Computed values

r2SCAN+rVV10 run on t-Hf0.5Zr0.5O2:Tm (P42/nmc) with 6.25% Tm on the cation sublattice and 1.56% charge-compensating V_O on the O sublattice, zero pressure, one Hf15Zr15Tm2O63 SQS finished: effective number of nearest neighbors of Tm = 7.7, mean bond length around Tm = 2.299 Å, effective number of nearest neighbors of Hf = 6.6, mean bond length around Hf = 2.138 Å, effective number of nearest neighbors of Zr = 6.9, mean bond length around Zr = 2.162 Å